BaIn2C2 [P-3m1] by G0W0@r2SCAN, before the exciton → calculated band gap by G0W0, before the exciton 0.40 eV
Ba4SbAsO [I4mm] by r2SCAN+rVV10 → bulk modulus 39 GPa
FeUO4 [Pbcn] by DFT (r2SCAN) → magnetic moment 0.00 μB/atom
SrCeH4 [P4/mmm] by DFT (r2SCAN) (remark: the magnetic order is undecided) → magnetic moment 0.24 μB/atom
Al2GeTe [I-42d] by a learned potential, quasi-harmonic to first order, on a structure that the potential relaxed and DFT didn't → mean linear thermal expansion at 300 K by a learned potential 5.2 10⁻⁶/K, mean linear thermal expansion from 300 to 1000 K by a learned potential 5.9 10⁻⁶/K, mean Grüneisen parameter at 300 K by a learned potential 0.64, thermal pressure coefficient at 300 K by a learned potential 0.90 MPa/K, thermal expansion along a at 300 K by a learned potential 5.6 10⁻⁶/K, thermal expansion along b at 300 K by a learned potential 5.6 10⁻⁶/K
VMnFe4Si2 [R-3m] by DFT (r2SCAN) → density 7.40 g/cm³, energy above competing phases 41 meV/atom, cohesive energy 4.76 eV/atom, states at Fermi level 0.33 per eV per atom
HfMoSi(210) surface [Pnma] by DFT (r2SCAN) → surface energy 2.30 J/m2
Magnéli phase V6O11 by hybrid DFT (HSE06) → Young's modulus in HSE06 252 GPa, shear modulus in HSE06 98 GPa, bulk modulus 202.7 GPa
Ca2Cu6As5(105) surface [I4/mmm] by DFT (r2SCAN) → work function 4.59 eV
LiTaO2 [P63/mmc], start: r²SCAN by G0W0@r2SCAN → excess of the least direct gap over the band gap by G0W0 from r2SCAN 0.00 eV
Ta2Be(110) surface [I4/mcm] by DFT (r2SCAN) → surface energy 3.15 J/m2
ThRhSb [F-43m] by r2SCAN+rVV10 → volume 24.8 Å³/atom